Calculated properties

According to r2SCAN+rVV10//rev-vdW-DF2, the reaction MoH2Cp2* → MoH2(Cp)* + (Cp)* on Mo/N-terminated β-Mo2N(001) (remark: the same calculation in rev-vdW-DF2 missed its lab check; an adsorbate's ring lies on the surface, and has nearly left its metal; it probably has a faster way to split) has a forward barrier E_a,fwd, referenced to the adsorbed reactant of 0.13 eV.

At the PBEsol on HSE06 geometries level, a Si dangling bond (backed by two Si and one O) (charge 0; spin moment 1 μB; 0.6 Å into the Si from the interface; nearest its centre are Si at 0.0 Å, O at 1.7 Å and Si at 2.3 Å) in a stack of HfSiO4/Si(001) stack (remark: atoms' shifts narrowly missed their lab check; one small model of the interface) shows a defect-induced initial-state ΔE_B(Si 2p) for one atom at a distance of 3.7 Å from the defect center of 0.03 eV, a defect-induced initial-state ΔE_B(O 1s) for one atom at a distance of 3.8 Å from the defect center of -0.03 eV, a defect-induced Si 2p core-level binding energy shift (initial-state approximation, mean of 3 atoms at 3.8 Å from the defect centre) of -0.01 eV, a defect-induced initial-state ΔE_B(Si 2p) for one atom at a distance of 3.9 Å from the defect center of -0.02 eV, a defect-induced initial-state ΔE_B(O 1s) for one atom at a distance of 3.9 Å from the defect center of -0.05 eV and a defect-induced initial-state ΔE_B(Si 2p) for one atom at a distance of 4.1 Å from the defect center of -0.06 eV.

At the LAK on r2SCAN geometries level, an O atom (bonded to 2 Ga and 1 Zn; 3.94 Å from the defect) at an O vacancy (charge +2; the missing O was bonded to 1 Ga and 3 Zn; nearest metals Zn at 2.3 Å, Zn at 2.8 Å, Zn at 3.3 Å, Zn at 3.3 Å and Zn at 3.6 Å) in amorphous Ga-Zn oxide (Ga:Zn = 1:2) (remark: such values missed their lab check; a learned potential made the glass; includes a lasting rearrangement of the glass) shows a ¹⁷O quadrupolar coupling constant C_Q of 4.38 MHz.

At the DD-PBE0 on HSE06 geometries level, a Be substitutional on Al complexed with a Zn substitutional on Al (BeAl–ZnAl) in 2H-AlN (charge -1, spin 1/2, about Cs symmetry, nucleus: Be with 4 N at 1.80 to 1.84 Å, part of the defect, 1.81 Å from the atom with the most spin) shows an A_iso(⁹Be) of 4.00 MHz, an axial component b of the beryllium-9 hyperfine tensor (A∥ = A_iso + 2b) of -0.86 MHz, an e²qQ/h (⁹Be) of 0.31 MHz and a spin-up minus spin-down electron count in the atom's Voronoi cell of -0.006 electrons.

According to rev-vdW-DF2, atomic I adsorbed on Al-terminated θ-CuAl2(001) precovered with 19.2 H per nm² (1.46 nm² cell) (remark: this method missed its lab check on clean surfaces; the layer rearranges into a higher form than its reference, and a lower one may exist) has a ΔE_ads (negative for stable adsorption) of -2.61 eV and a coverage-induced change in adsorption energy from the clean surface (positive if weaker) of 0.24 eV.

According to HSE, a Ga-on-Zn antisite complexed with a Li substitutional on Zn (GaZn–LiZn) in InGaZnO4 in P2/m (Ga and Zn ordered in rows, charge +1, spin 1/2, about C1 symmetry, nucleus: Li with 4 O at 1.92 to 2.03 Å, part of the defect, 2.01 Å from the atom with the most spin) has a smallest-magnitude principal value of the ⁷Li hyperfine tensor of 2.10 MHz, an intermediate-magnitude principal value of the ⁷Li hyperfine tensor of -5.29 MHz and a largest-magnitude principal component of the ⁷Li HFC tensor of -6.25 MHz.

According to r2SCAN+rVV10, C-substituted perovskite CaTiO3 (1 C on Ti sites per 8 formula units) (stress-free, space group P1) (remark: not checked against measurements) has a normalized projection of the VBM onto O atoms of 0.95 and a Ti contribution to the conduction band minimum of 0.95.

At the transition-state theory with Eckart tunneling on ωB97M-V//ωB97X-D3(BJ) level, the gas-phase reaction SiH3N(CH3)2 + CH3CH2OH → SiH2(N(CH3)2)(OCH2CH3) + H2 (remark: this method missed its lab check on rates) shows a log₁₀[k_∞(100 °C)/(cm³ molec⁻¹ s⁻¹)] of -30.3, a log₁₀[k_∞(200 °C)/(cm³ molec⁻¹ s⁻¹)] of -27.2, a log₁₀[k_∞(300 °C)/(cm³ molec⁻¹ s⁻¹)] of -25.2 and a log₁₀[k_∞(400 °C)/(cm³ molec⁻¹ s⁻¹)] of -23.7.

At the HSE level, a Sn substitutional on P (SnP) in GaAl3P4 in P-43m (an ordered alloy) shows a nearest-neighbour Sn–Al distance, charge state -1 of 2.52 Å and an off-centre displacement of the Sn atom at charge -1 of 0.04 Å.

According to PBEsol at r2SCAN's lattice, a C substitutional on O complexed with a W substitutional on Hf (CO–WHf) in HfZrO4 in Pc (polar orthorhombic phase, Hf and Zr in alternate (001) planes, charge -1, at a 3-fold site of O, C1 symmetry) has a length of the defect's C-W bond of 1.809 Å.

At the ωB97M-V/C-PCM//B3LYP-D4 level, aqueous-phase scission of the germanium–oxygen bond in Ge(OGeH3)2(OH)-OGeH3 (a molecular model for GeO2) by the HF2⁻ ion (3 further explicit waters, etchant at 1 mol/L, associative path) (remark: this method missed its lab check; no saddle was found, so a constrained structure stands in for it) shows a G_rel of the 3rd TS (Ge-O bond-breaking step, T = 25 °C, zero at isolated reactants) of 33.9 kJ/mol.

According to rev-vdW-DF2, splitting of Hf(CH2)(CH3)* into Hf(CH3)* + CH2* on the mixed hafnium/nitrogen-terminated HfN(100) surface (remark: this method missed its lab check) has a forward barrier E_a,fwd, referenced to the adsorbed reactant of 1.59 eV.